Simulation summary

HSE06 gives a Si vacancy with added 3 H near the interface of SiO2 on 4H-SiC(11-20) (distance 2.3 Å from interface 1 into 4H-SiC) (remark: one site in one model; one charge is only metastable; this method missed its lab check) a trap energy E<sub>T</sub> − E<sub>V</sub> for the +1/0 transition, with E<sub>V</sub> of 4H-SiC of -0.23 eV.